Calculated properties

At the ωB97M-V/SMD//B3LYP-D4 with no outer waters and a literature proton hydration energy level, [NbOF₂(OH)(H₂O)₂] = [NbOF₂(OH)₂(H₂O)]⁻ + H⁺ in aqueous solution (remark: this method missed its lab check; the method's mean absolute error on like measurements is 4.1 log units) shows an acid dissociation constant (pKa) at 25 °C of 2.5 and a Δ_rG° at 25 °C of 14.2 kJ/mol. According to RPBE//rev-vdW-DF2, the reaction Mo((CH3)3CN)2Cl2* → Mo(CH3C(CH2)(CH3)N)((CH3)3CN)Cl2* + H* on Mo(110) precovered with 6.8 N per nm² (1.75 nm² cell) (remark: the surface itself rearranges; the layer rearranges into a higher form than its reference, and a lower one may exist; the clean surface's cell may differ in width) has a transition-state energy relative to that on the clean surface, both referenced to the gas phase of 2.80 eV. According to transition-state theory on rev-vdW-DF2//r2SCAN+rVV10, the reaction Hf(NO3)4 → HfN4O12* (with its ring open) at a full inhibitor layer of (dimethylamino)trimethylsilane (bound by SiMe3(NMe2) → SiC5H14N* + ½ H2; 2.0 per nm²), less one molecule per cell, on clean W(110) surface (1.48 nm² cell, gas at 10 Pa) (remark: not checked against measurements; an upper limit; with estimated vibrations) has a log10 of the reactive sticking probability at 250 °C of 0.0. At the rev-vdW-DF2 level, CH2CHO adsorbed on Ir(111) (remark: this method missed its lab check) shows a ΔE_f (vs. CH₄(g), H₂O(g), H₂(g)) of 1.90 eV. At the transition-state theory on HSE06-D3(BJ)//r2SCAN+rVV10 level, the reaction O-H* + Hf(NMe2)4 → O-Hf(NMe2)3* + HNMe2 (Hf(NMe2)4 = tetrakis(dimethylamido)hafnium) at a full inhibitor layer of (dimethylamino)trimethylsilane (bound by SiMe3(NMe2) + H* → SiC3H9* + C2H7N; 2.0 per nm²) on β-Si₃N₄(0001) surface with OH and NH densities of 6.0 and 6.0 nm⁻², respectively (1.50 nm² cell, gas at 10 Pa) (remark: not checked against measurements; from a constrained structure, not a true saddle; the slab has a lower form; with estimated vibrations) shows an Arrhenius E_a of the reaction from the adsorbed state at 250 °C of 1.27 eV, a log10 k_fwd (k_fwd in s⁻¹, adsorbed reactant) at 250 °C of 0.1, a log10 of the reverse rate constant in s⁻¹ at 250 °C of 11.4 and a log10 of the reactive sticking probability at 250 °C of -14.3. According to RPBE, a 6-atom Cu cluster on Cu(100) (unreacted with the surface) (remark: the same calculation in r2SCAN+rVV10 missed its lab check; a larger cell may hold a lower, longer shape) has an energy of the heaped or upright form less the flat-lying form of 0.54 eV. According to ωB97M-V with measured sublimation enthalpies and rev-vdW-DF2's formation energy of the solid, the reaction 5/6 [Al(N(CH3)2)3]2(g) + 1/2 [CoCl2]2(g) → CoAl(s) + 2/3 AlCl3(g) + 5 CH3NCH2(g) + 5/2 H2(g) (remark: this method missed its lab check) has a reaction enthalpy ΔH at T = 298 K of 5.28 eV. According to scalar-relativistic r2SCAN, an isolated Sn⁰–W⁰ atom pair (lowest electronic state found, spin-unrestricted) (remark: spin-contaminated, so the true ground state's may differ) has a number of spin-up minus spin-down electrons with the atoms 0.5 Å apart of 0.00, a number of spin-up minus spin-down electrons with the atoms 1.5 Å apart of 2, a number of spin-up minus spin-down electrons with the atoms 2.2 Å apart of 4 and a number of spin-up minus spin-down electrons with the atoms 2.4 Å apart of 4.